First-principles data

a search for hops corrected in HSE06 (with a learned potential, which alone relaxed some or all structures) predicts that CdNiPt3O8 (R-3m) (ion: Cu, by: interstitial, directions: 1) has a HSE06 migration barrier of interstitial Cu along the lowest-energy path of 1.51 eV.
HSE06 (on a learned potential's structures, which DFT didn't relax again where its forces were small, with any size correction from that potential's own relaxations, and in HSE06's lattice) gives Ba$_5$Ta$_4$O$_{15}$ (P6$_3$mc) (ion: Cu, by: interstitial, directions: 1) a HSE06 migration barrier of interstitial Cu along the lowest-energy path of 2.34 eV.
HSE06 (on a learned potential's structures, which DFT didn't relax again where its forces were small, with any size correction from that potential's own relaxations, and in HSE06's lattice) gives MgAs$_2$O$_6$ (P4$_2$/mnm) (ion: Cu, by: interstitial, directions: 1) (remark: here with no correction for the supercell's size) a HSE06 migration barrier of interstitial Cu along the lowest-energy path of 0.89 eV.
a search for hops corrected in HSE06 (with a learned potential, which alone relaxed some or all structures) gives GaAl$_3$O$_6$ (R3) (ion: Cu, by: interstitial, directions: 1) a HSE06 migration barrier of interstitial Cu along the lowest-energy path of 1.26 eV.
HSE06 (on a learned potential's structures, which DFT didn't relax again where its forces were small, with any size correction from that potential's own relaxations, and in HSE06's lattice) gives GaCr$_3$O$_6$ (I4$_1$/amd) (ion: Cu, by: interstitial, directions: 1) a HSE06 migration barrier of interstitial Cu along the lowest-energy path of 5.17 eV.
HSE06 (on a learned potential's structures, which DFT didn't relax again where its forces were small, with any size correction from that potential's own relaxations, and in HSE06's lattice) gives gurimite (Ba$_3$V$_2$O$_8$) a HSE06 migration barrier of interstitial Cu along the lowest-energy path of 0.34 eV.
a search for hops corrected in HSE06 (with a learned potential, which alone relaxed some or all structures) gives Li$_2$TaNbO$_6$ (R3) a HSE06 migration barrier of interstitial Cu along the lowest-energy path of 0.89 eV.
a search for hops corrected in HSE06 (with a learned potential, which alone relaxed some or all structures) gives Ba$_7$Sc$_6$Al$_2$O$_{19}$ (P6$_3$/mmc) (remark: here with no correction for the supercell's size) a HSE06 migration barrier of interstitial Cu along the lowest-energy path of 1.84 eV.
a search for hops corrected in HSE06 (with a learned potential, which alone relaxed some or all structures) predicts that Li$_{10}$Mg$_9$Ta$_4$O$_{24}$ (P1) (ion: Cu, by: interstitial, directions: 1) has a HSE06 migration barrier of interstitial Cu along the lowest-energy path of 3.96 eV.
a search for hops corrected in HSE06 (with a learned potential, which alone relaxed some or all structures) gives HfSn$_2$O$_4$ (P4$_2$/mbc) (ion: Cu, by: interstitial, directions: 1) a HSE06 migration barrier of interstitial Cu along the lowest-energy path of 0.57 eV.
HSE06 (on a learned potential's structures, which DFT didn't relax again where its forces were small, with any size correction from that potential's own relaxations, and in HSE06's lattice) predicts that Ba$_3$Hf$_2$Nb$_2$O$_{12}$ (Pn-3m) (ion: Cu, by: interstitial, directions: 1) has a HSE06 migration barrier of interstitial Cu along the lowest-energy path of 3.99 eV.
HSE06 (on a learned potential's structures, which DFT didn't relax again where its forces were small, with any size correction from that potential's own relaxations, and in HSE06's lattice) predicts that Ca$_3$Sc$_2$Si$_3$O$_{12}$ (Ia-3d) (ion: Cu, by: interstitial, directions: 1) has a HSE06 migration barrier of interstitial Cu along the lowest-energy path of 0.44 eV.
HSE06 (on a learned potential's structures, which DFT didn't relax again where its forces were small, with any size correction from that potential's own relaxations, and in HSE06's lattice) predicts that Sc3AlO6 (R-3) (ion: Cu, by: interstitial, directions: 1) has a HSE06 migration barrier of interstitial Cu along the lowest-energy path of 1.38 eV.
HSE06 (on a learned potential's structures, which DFT didn't relax again where its forces were small, with any size correction from that potential's own relaxations, and in HSE06's lattice) gives Cs$_4$(SO$_4$)Te (Pmc2$_1$) (ion: Cu, by: interstitial, directions: 1) a HSE06 migration barrier of interstitial Cu along the lowest-energy path of 1.19 eV.
a search for hops corrected in HSE06 (with a learned potential, which alone relaxed some or all structures) gives Pb5ZrTi4O15 (Cmm2) (remark: here with no correction for the supercell's size) a HSE06 migration barrier of interstitial Cu along the lowest-energy path of 0.81 eV.
HSE06 (on a learned potential's structures, which DFT didn't relax again where its forces were small, with any size correction from that potential's own relaxations, and in HSE06's lattice) predicts that NaBaHfSbO$_6$ (P4$_2$/mmc) (ion: Cu, by: interstitial, directions: 1) has a HSE06 migration barrier of interstitial Cu along the lowest-energy path of 3.68 eV.
HSE06 (on a learned potential's structures, which DFT didn't relax again where its forces were small, with any size correction from that potential's own relaxations, and in HSE06's lattice) gives beta-Bi$_2$O$_3$ a HSE06 migration barrier of interstitial Cu along the lowest-energy path of 0.48 eV.
a search for hops corrected in HSE06 (with a learned potential, which alone relaxed some or all structures) gives Li3Y3Te2O12 (Ia-3d) (ion: Cu, by: interstitial, directions: 1) a HSE06 migration barrier of interstitial Cu along the lowest-energy path of 0.6 eV.
a search for hops corrected in HSE06 (with a learned potential, which alone relaxed some or all structures) gives CdV2O4(OH)2 (Pnma) (ion: Cu, by: interstitial, directions: 1) (remark: here with no correction for the supercell's size) a HSE06 migration barrier of interstitial Cu along the lowest-energy path of 0.82 eV.
HSE06 (on a learned potential's structures, which DFT didn't relax again where its forces were small, with any size correction from that potential's own relaxations, and in HSE06's lattice) gives BeRh$_2$O$_4$ (Pnma) (ion: Cu, by: interstitial, directions: 1) a HSE06 migration barrier of interstitial Cu along the lowest-energy path of 1.73 eV.
a search for hops corrected in HSE06 (with a learned potential, which alone relaxed some or all structures) gives Lu$_3$ScO$_6$ (R-3) (ion: Cu, by: interstitial, directions: 1) a HSE06 migration barrier of interstitial Cu along the lowest-energy path of 1.53 eV.
HSE06 (on a learned potential's structures, which DFT didn't relax again where its forces were small, with any size correction from that potential's own relaxations, and in HSE06's lattice) gives GaCr(BO$_3$)$_2$ (R-3) (remark: here with no correction for the supercell's size) a HSE06 migration barrier of interstitial Cu along the lowest-energy path of 0.73 eV.
HSE06 (on a learned potential's structures, which DFT didn't relax again where its forces were small, with any size correction from that potential's own relaxations, and in HSE06's lattice) predicts that NdTa$_2$O$_5$N (Pnma) (ion: Cu, by: interstitial, directions: 1) has a HSE06 migration barrier of interstitial Cu along the lowest-energy path of 1.65 eV.
HSE06 (on a learned potential's structures, which DFT didn't relax again where its forces were small, with any size correction from that potential's own relaxations, and in HSE06's lattice) predicts that Sr$_3$Ti$_2$Ta$_2$O$_{12}$ (Pn-3m) (ion: Cu, by: interstitial, directions: 1) (remark: here with no correction for the supercell's size) has a HSE06 migration barrier of interstitial Cu along the lowest-energy path of 3.88 eV.